First-principles data

Compound  Case  Method  Remark  Result
a-InZnO (In:Zn = 1:2)  O atom (neighbours Zn at 2.00 Å (which has 3 O), In at 2.11 Å (6 O), In at 2.20 Å (6 O), Zn at 2.38 Å (4 O); 2.7 Å from the defect) at an O vacancy holding two H (charge 0; as two H on metals; the missing O was bonded to 2 In and 2 Zn; nearest metals In at 2.1 Å, Zn at 2.2 Å, Zn at 2.4 Å, In at 2.8 Å and Zn at 3.0 Å)  LAK on r2SCAN geometries  such values missed their lab check; a learned potential made the glass; includes a lasting rearrangement of the glass  oxygen-17 quadrupolar coupling C_Q -2.32 MHz; electric-field-gradient (EFG) asymmetry η 0.65
a-InGaZnO (In:Ga:Zn = 5:1:3)  O atom (bonded to 1 In, 1 Ga and 2 Zn at 1.87 to 2.24 Å), defect-free, melt-quenched sample 6  LAK on r2SCAN geometries  such values missed their lab check; a learned potential made the glass  oxygen-17 quadrupolar coupling C_Q -1.93 MHz
amorphous In-Zn oxide (In:Zn = 1:3)  O atom (bonded to 2 In and 2 Zn at 1.89 to 2.19 Å), defect-free, quenched sample 6  LAK on r2SCAN geometries  such values missed their lab check; a learned potential made the glass  oxygen-17 quadrupolar coupling C_Q 0.64 MHz
amorphous In-Ga-Zn oxide (In:Ga:Zn = 3:2:1)  O atom (bonded to 2 In and 1 Ga; 3.23 Å from the defect) at interstitial H (charge +1; as a hydroxyl; nearest metals In at 2.5 Å, Zn at 2.5 Å, Zn at 2.8 Å, In at 2.9 Å and In at 3.0 Å)  HSE06 on r2SCAN geometries  such values missed their lab check; a learned potential made the glass  oxygen-17 quadrupolar coupling C_Q 4.87 MHz